Simulation summary

detailed balance with unit sticking on optB88-vdW//rev-vdW-DF2 run on tmeda adsorbed on Si-terminated NiSi2(111), tmeda: tetramethylethylenediamine (remark: the same calculation in rev-vdW-DF2 missed its lab check on binding energies) finished: log10(kd/s⁻¹) for desorption at 200 °C = 3.4, log10(kd/s⁻¹) for desorption at 300 °C = 6.1, log10(kd/s⁻¹) for desorption at 400 °C = 7.9
detailed balance with unit sticking on rev-vdW-DF2 run on Nb(N(CH3)2)5 adsorbed on Si-terminated NbSi2(10-12) (remark: this method missed its lab check on binding energies) finished: log10(kd/s⁻¹) for desorption at 200 °C = 8.7, log10(kd/s⁻¹) for desorption at 300 °C = 10.4, log10(kd/s⁻¹) for desorption at 400 °C = 11.5
detailed balance with unit sticking on rev-vdW-DF2 run on NiCp(NO) adsorbed on Ni/Si-terminated NiSi(111) (remark: this method missed its lab check on binding energies) finished: log10(kd/s⁻¹) for desorption at 200 °C = -11.4, log10(kd/s⁻¹) for desorption at 300 °C = -6.4, log10(kd/s⁻¹) for desorption at 400 °C = -2.9
detailed balance with unit sticking on r2SCAN+rVV10//rev-vdW-DF2 run on adsorbed CH3I on Al-terminated Al3Ti(110) (remark: the same calculation in rev-vdW-DF2 missed its lab check on binding energies) finished: log10(kd/s⁻¹) for desorption at 200 °C = 10.6, log10(kd/s⁻¹) for desorption at 300 °C = 11.2, log10(kd/s⁻¹) for desorption at 400 °C = 11.7
detailed balance with unit sticking on optB88-vdW//rev-vdW-DF2 run on SiClI3/RhSi(011) (MnP-type, Si-terminated, axes b < a < c) (remark: the same calculation in rev-vdW-DF2 missed its lab check on binding energies; some starts fell apart, so it may be short-lived) finished: log10(kd/s⁻¹) for desorption at 200 °C = 6.5, log10(kd/s⁻¹) for desorption at 300 °C = 8.2, log10(kd/s⁻¹) for desorption at 400 °C = 9.4
detailed balance with unit sticking on rev-vdW-DF2 run on Al(Me-amd)(C2H5)2 adsorbed on Al-terminated RuAl(100), Me-amd: N,N'-dimethylacetamidinate (remark: this method missed its lab check on binding energies) finished: log10(kd/s⁻¹) for desorption at 200 °C = 2.3, log10(kd/s⁻¹) for desorption at 300 °C = 5.8, log10(kd/s⁻¹) for desorption at 400 °C = 8.1
detailed balance with unit sticking on rev-vdW-DF2 run on SiCl3I adsorbed on Si-terminated PtSi(011) (axes b < a < c) (remark: this method missed its lab check on binding energies) finished: log10(kd/s⁻¹) for desorption at 200 °C = 12.3, log10(kd/s⁻¹) for desorption at 300 °C = 12.9, log10(kd/s⁻¹) for desorption at 400 °C = 13.4
detailed balance with unit sticking on RPBE//rev-vdW-DF2 run on AlH2(EtCp) adsorbed on Al/Ir-terminated IrAl(110) (remark: the same calculation in rev-vdW-DF2 missed its lab check on binding energies; a bond is so stretched that an adsorbate may be little more than its pieces; a pose with a barely broken bond is lower; some starts fell apart, so it may be short-lived) finished: log10(kd/s⁻¹) for desorption at 200 °C = -1.3, log10(kd/s⁻¹) for desorption at 300 °C = 2.1, log10(kd/s⁻¹) for desorption at 400 °C = 4.4
detailed balance with unit sticking on optB88-vdW//rev-vdW-DF2 run on Zn(C2H5)(hfac) adsorbed on Rh(111), hfac: hexafluoroacetylacetonate (remark: the same calculation in rev-vdW-DF2 missed its lab check on binding energies) finished: log10(kd/s⁻¹) for desorption at 200 °C = -8.7, log10(kd/s⁻¹) for desorption at 300 °C = -3.7, log10(kd/s⁻¹) for desorption at 400 °C = -0.3
detailed balance with unit sticking on rev-vdW-DF2 run on SiH4/Ru(10-11) adsorption system (remark: this method missed its lab check on binding energies; some starts fell apart, so it may be short-lived) finished: log10(kd/s⁻¹) for desorption at 200 °C = -9.1, log10(kd/s⁻¹) for desorption at 300 °C = -5.0, log10(kd/s⁻¹) for desorption at 400 °C = -2.2
detailed balance with unit sticking on rev-vdW-DF2 run on (CH3)2NNH2 adsorbed on Mo/N-terminated β-Mo2N(001) (remark: this method missed its lab check on binding energies) finished: log10(kd/s⁻¹) for desorption at 200 °C = -0.8, log10(kd/s⁻¹) for desorption at 300 °C = 2.4, log10(kd/s⁻¹) for desorption at 400 °C = 4.7
detailed balance with unit sticking on r2SCAN+rVV10//rev-vdW-DF2 run on CH3CH2CH2CH3/Mo(110) adsorption system (remark: the same calculation in rev-vdW-DF2 missed its lab check on binding energies) finished: log10(kd/s⁻¹) for desorption at 200 °C = 9.4, log10(kd/s⁻¹) for desorption at 300 °C = 10.5, log10(kd/s⁻¹) for desorption at 400 °C = 11.1
detailed balance with unit sticking on rev-vdW-DF2 run on SiF3CH3 adsorbed on C49 TiSi2(021) with Si termination (a < c < b setting) (remark: this method missed its lab check on binding energies) finished: log10(kd/s⁻¹) for desorption at 200 °C = 13.0, log10(kd/s⁻¹) for desorption at 300 °C = 13.3, log10(kd/s⁻¹) for desorption at 400 °C = 13.5
detailed balance with unit sticking on optB88-vdW//rev-vdW-DF2 run on atomic I adsorbed on Cu(111) (remark: the same calculation in rev-vdW-DF2 missed its lab check on binding energies) finished: log10(kd/s⁻¹) for desorption at 200 °C = -15.7, log10(kd/s⁻¹) for desorption at 300 °C = -10.6, log10(kd/s⁻¹) for desorption at 400 °C = -7.0
detailed balance with unit sticking on RPBE//rev-vdW-DF2 run on NHNH/Ni(111) adsorption system (remark: the same calculation in rev-vdW-DF2 missed its lab check on binding energies) finished: log10(kd/s⁻¹) for desorption at 200 °C = 7.8, log10(kd/s⁻¹) for desorption at 300 °C = 9.4, log10(kd/s⁻¹) for desorption at 400 °C = 10.6
detailed balance with unit sticking on optB88-vdW//rev-vdW-DF2 run on atomic chlorine adsorbed on CoSi2(110) exposing both Co and Si atoms (remark: the same calculation in rev-vdW-DF2 missed its lab check on binding energies) finished: log10(kd/s⁻¹) for desorption at 200 °C = -20.8, log10(kd/s⁻¹) for desorption at 300 °C = -14.7, log10(kd/s⁻¹) for desorption at 400 °C = -10.4